BeO (P63mc), wurtzite structure, in shear on (0001) along [1-100], other stresses relaxed / r²SCAN / deformation energy (1.4% strain in shear): 0.6 meV per atom / deformation energy (3.5% strain in shear): 3.8 meV per atom / deformation energy (7% strain in shear): 15.2 meV per atom / deformation energy (10.5% strain in shear): 33.7 meV per atom / deformation energy (14% strain in shear): 58.7 meV per atom / deformation energy (17.5% strain in shear): 89.3 meV per atom
Mo (Im-3m), ordered alloy with Bi on 1 of 16 Mo sites, neutral Mo15Bi cell of symmetry Pm-3m, in tension along [100], other stresses relaxed / r²SCAN / deformation energy ΔE at 13.5% strain in tension: 188.8 meV per atom / deformation energy ΔE at 15% strain in tension: 219.4 meV per atom / deformation energy ΔE at 17.5% strain in tension: 267.8 meV per atom
P (Cmce), black phosphorus structure, a < c < b, uniaxial tension along [100], other stresses relaxed / r²SCAN+rVV10 / deformation energy ΔE at 15% strain in tension: 143.1 meV per atom / deformation energy ΔE at 17.5% strain in tension: 183.2 meV per atom / deformation energy ΔE at 20% strain in tension: 227.4 meV per atom
NiSi2 (Fm-3m), cubic fluorite phase, [110] tensile loading, zero lateral and shear stresses / r²SCAN / deformation energy ΔE at 1% strain in tension: 0.7 meV per atom / deformation energy ΔE at 2.5% strain in tension: 3.9 meV per atom / deformation energy ΔE at 5% strain in tension: 14.2 meV per atom / deformation energy ΔE at 7.5% strain in tension: 29.8 meV per atom / deformation energy ΔE at 10% strain in tension: 51.3 meV per atom / deformation energy ΔE at 12.5% strain in tension: 79.1 meV per atom
KTaO3 (Pm-3m), cubic perovskite, ideal tensile test along [110], cell free to relax under zero stress in the other components / r²SCAN (remark: run without spin, though a magnetic state lies lower at the highest stress; past the first instability in r2SCAN) / deformation energy ΔE at 15% strain in tension: 235.2 meV per atom / deformation energy ΔE at 17.5% strain in tension: 312.3 meV per atom / deformation energy ΔE at 20% strain in tension: 397.6 meV per atom / deformation energy ΔE at 22.5% strain in tension: 490.1 meV per atom / deformation energy ΔE at 25% strain in tension: 588.7 meV per atom / deformation energy ΔE at 27.5% strain in tension: 692.5 meV per atom
BP (F-43m), in shear on (111) along [11-2], other stresses relaxed / r²SCAN / deformation energy (42% strain in shear): 622.3 meV per atom / deformation energy (45.5% strain in shear): 695.1 meV per atom / deformation energy (46.4% strain in shear): 708.8 meV per atom / deformation energy (47.2% strain in shear): 713.6 meV per atom
Ru (P63/mmc), ordered alloy with Mg on 1 of 16 Ru sites, neutral Ru15Mg cell of symmetry P-6m2, in tension along [0001], other stresses relaxed / r²SCAN (remark: run without spin, though a magnetic state lies lower at the highest stress) / deformation energy ΔE at 1% strain in tension: 1.9 meV per atom / deformation energy ΔE at 2.5% strain in tension: 11.8 meV per atom / deformation energy ΔE at 5% strain in tension: 44.5 meV per atom / deformation energy ΔE at 7.5% strain in tension: 92.8 meV per atom / deformation energy ΔE at 10% strain in tension: 150.5 meV per atom / deformation energy ΔE at 12.5% strain in tension: 211.9 meV per atom
NbN (Fm-3m), pure shear stress on the (110) plane in the [001] direction / r²SCAN (remark: in r2SCAN the structure is unstable, or nearly so, even before it's strained; past the peak, where the crystal may have given way) / deformation energy (49% strain in shear): 853.8 meV per atom
ZnS (F-43m), under uniaxial tension along [100], all other stress components relaxed / r²SCAN / deformation energy ΔE at 30% strain in tension: 384.0 meV per atom
Si2N2O (Cmc2_1), sinoite-type, axes ordered c < b < a, [010] uniaxial tension, transverse and shear stresses relaxed / r²SCAN / deformation energy ΔE at 30% strain in tension: 646.4 meV per atom / deformation energy ΔE at 31.2% strain in tension: 688.2 meV per atom / deformation energy ΔE at 31.9% strain in tension: 708.5 meV per atom / deformation energy ΔE at 32.5% strain in tension: 729.0 meV per atom
NiGe (Pnma), MnP-type structure, axes b < a < c, in tension along [001], other stresses relaxed / r²SCAN / deformation energy ΔE at 8.1% strain in tension: 26.7 meV per atom / deformation energy ΔE at 8.5% strain in tension: 28.5 meV per atom / deformation energy ΔE at 8.8% strain in tension: 30.2 meV per atom / deformation energy ΔE at 9.1% strain in tension: 31.9 meV per atom / deformation energy ΔE at 9.4% strain in tension: 27.9 meV per atom / deformation energy ΔE at 10% strain in tension: 28.5 meV per atom
PtSi (Pnma), MnP-type structure, axes b < a < c, in shear on (010) along [100], other stresses relaxed / r²SCAN (remark: in r2SCAN the structure is unstable, or nearly so, even before it's strained; the structure may change to another form before the highest stress) / deformation energy (30.6% strain in shear): 122.6 meV per atom / deformation energy (31.5% strain in shear): 127.1 meV per atom / deformation energy (35% strain in shear): 147.4 meV per atom / deformation energy (38.5% strain in shear): 170.8 meV per atom / deformation energy (42% strain in shear): 197.1 meV per atom